zinc-blende AlP: calculated and measured properties

Electron mobility at 300 K: calculated: PBEsol on HSE06 bands + SOC 523 cm²/(V s) | expt.: 80 cm²/(V s) (zincblende, 300 K, intrinsic)
Cohesive energy: calculated: DFT (r2SCAN) 4.23 eV/atom; diffusion Monte Carlo, on the r2SCAN structure 4.19 eV/atom; the RPA on formation and cohesion (on r2SCAN's orbitals) 4.1 eV/atom; r2SCAN+rVV10 4.37 eV/atom; RPA, on the r2SCAN structure 4.1 eV/atom; AFQMC on cohesion (with the RPA's size correction) 4.31 eV/atom; AFQMC 4.306 eV/atom; diffusion Monte Carlo on cohesion (with LDA's fixed nodes) 4.2 eV/atom; AFQMC, on the r2SCAN structure 4.32 eV/atom | expt.: 4.2 eV per atom (zincblende); 4.26 eV per atom (bulk 3D crystal); 4.21 eV per atom (zincblende)
Lattice constant a: calculated: revTPSS 5.484 Å; BEEF-vdW 5.505 Å; SCAN 5.469 Å; PBE0 5.476 Å; hybrid DFT (HSE06) 5.476 Å; DFT (r2SCAN) 5.479 Å; LAK 5.499 Å; vdW-DF2 5.568 Å; RPBE 5.544 Å; DFT-PBEsol 5.47 Å; r2SCAN+D3 5.457 Å; r2SCANh 5.475 Å; DFT (LDA) 5.437 Å; vdW-DF-cx 5.483 Å | expt.: 5.46 Å (300 K)